Q: What does HSE06 on r²SCAN geometries give for an O atom (bonded to 2 Ga and 2 Zn at 1.87 to 2.16 Å) in a-InGaZnO$_{4}$ obtained at a quenching rate of 270 K ps⁻¹ (defect-free, quenched sample 5) (remark: such values missed their lab check; a learned potential made the glass)?
A: The quadrupole coupling C_Q of ¹⁷O is -2.70 MHz.